DFT results

lutetium rhodium carbide (LuRh3C) (space group #221) by DFT-r2SCAN -> bulk modulus 224 GPa